Simulation summary

Zr on W's site in free-standing monolayer 2H-WS2 by r²SCAN+rVV10 → favored charge state with the Fermi energy at the gap centre -1 e
B on N's site beside a vacancy of N in free-standing monolayer h-BN by rev-vdW-DF2 → favored charge state with the Fermi energy at the gap centre 0.00 e